Computed values

compound  symmetry  case  method  remark  result
bare GaAs(110)  -  surface As atom (bonded to H and 3 Ga; 0.4 Å below the adsorbate-free surface's top heavy atom) beside the adsorbed product of the step MeOH → OMe* + H* (MeOH dissociates at a bond to H), coverage 0.74 per nm²  r²SCAN on r²SCAN+rVV10 geometries  the product may have lower forms  ground-state partial charge on As from Bader analysis -0.29 e; atoms-in-molecules (AIM) charge on As with the core vacancy present and its charge counted -0.36 e
CuAu-I ordered InGaAs2  P-4m2  Si on In's site next to a vacancy of In, In and Ga in alternate (001) planes (the real alloy is mostly random), charge -2, atom: As with 1 Si at 2.39 Å and 2 Ga at 2.51 to 2.52 Å, 2.4 Å from the defect  r²SCAN  -  ground-state q_Bader(As) -0.56 e; Δq_Bader(As) relative to the pristine bulk 0.13 e